HSE06 run on orthorhombic PbZn₃SSe₃ [Pmm2], +1.5% strain along [010], no Poisson relaxation finished: mean electron mass = 0.29 m_e
r²SCAN run on trigonal CaCu₂Se₂ [P3̄m1], in the CaCu₂S₂ lattice finished: mean electron mass = 0.19 m_e
r²SCAN+D3(BJ) run on triclinic C₆H₆In₂F₂O₄ [P1̄], under an applied pressure of 1 GPa finished: mean electron mass = 0.93 m_e
r²SCAN run on Cd3Zn2Se2Te3 [Imm2] finished: mean electron mass = 0.10 m_e
TASK run on trigonal Hf₄SnS₉Se [P3m1], under an applied pressure of 2 GPa finished: mean electron mass = 0.56 m_e
LDA run on trigonal ordered Ga₀.₈₇₅Al₀.₁₂₅Te₀.₃₇₅Se₀.₆₂₅ [P3m1] finished: mean electron mass = 0.09 m_e
r²SCAN run on rhombohedral CaMgPH [R3̄m] finished: mean electron mass = 0.51 m_e
TM run on trigonal Cd₃SSe₂ [P3m1] finished: mean electron mass = 0.10 m_e
LDA run on Au2MoO4 [Fd-3m] finished: mean electron mass = 1.34 m_e
HSE06 run on cubic RaCaScPO₆ [F4̄3m] finished: mean electron mass = 1.16 m_e
r²SCAN run on trigonal ordered Na₀.₅Li₀.₅NbS₂ [P3̄m1] finished: mean electron mass = 0.61 m_e
r²SCAN run on spinel Ge₃N₄, -2.4% (110) biaxial strain finished: mean electron mass = 0.34 m_e
MS0 run on tetragonal CClAs [I4mm], under an applied pressure of 1.5 GPa finished: mean electron mass = 0.91 m_e
N12 run on K4AuCuAsP [Cm], at 2 GPa finished: mean electron mass = 0.36 m_e
PBEsol run on rhombohedral Pb₃SnSeTe₃ [R3m] (remark: doubtful) finished: mean electron mass = 0.11 m_e
LDA run on hexagonal ZrSiC₂ [P6₃mc] finished: mean electron mass = 0.21 m_e